DFT results

K5LaBi4Te10 (I41/a, tetragonal)
functional: DFT-HSE06
calculated E_gap with SO coupling: 1.28 eV